Crystal  Symmetry  Case  Method  Hole mobility μh (full matrix elements) [cm²/(V s)]
BeO  P4_2/mnm, tetragonal  carriers: holes  full matrix elements in PBEsol, on HSE06's bands  88
NaLi2H3  Cmc2_1, orthorhombic  carriers: holes  full matrix elements in PBEsol, on HSE06's bands  4
AlSb  F-43m, cubic  carriers: holes  full matrix elements in PBEsol, on HSE06's bands  520
B3 BeSe  -  carriers: holes  full matrix elements in PBEsol, on HSE06's bands  260
ZnBe2S3  Pmn21  carriers: holes  full matrix elements in PBEsol, on HSE06's bands  72
cubic perovskite LiSrH3  -  carriers: holes  full matrix elements in PBEsol, on HSE06's bands  450
LaHSe  P-6m2, hexagonal  carriers: holes  full matrix elements in PBEsol, on HSE06's bands  110
YHSe  P63/mmc  carriers: holes  full matrix elements in PBEsol, on HSE06's bands  220
MgH2  I4_1/amd, tetragonal  carriers: holes  full matrix elements in PBEsol, on HSE06's bands  130
zinc blende ZnS  -  carriers: holes  full matrix elements in PBEsol, on HSE06's bands  48
AuCl  Cmme, orthorhombic  carriers: holes  full matrix elements in PBEsol, on HSE06's bands  50
LuHSe  P-6m2, hexagonal  carriers: holes  full matrix elements in PBEsol, on HSE06's bands  290
antifluorite Li2Te  -  carriers: holes  full matrix elements in PBEsol, on HSE06's bands  48
B2 KH  -  carriers: holes  full matrix elements in PBEsol, on HSE06's bands  220